Calculated properties

| crystal | space group | method | result |
|---|---|---|---|
| rhombohedral BaPd2Zn | R-3m, No. 166 | HSE06 hybrid DFT | density of states within about 0.2 eV of the Fermi level 0.336 states/eV per atom; mean Fermi velocity 7.432 10⁵ m/s |
| tetragonal LiFe2SiP | I4mm, No. 107 | DFT (PBEsol) | volume 12.8 Å³/atom |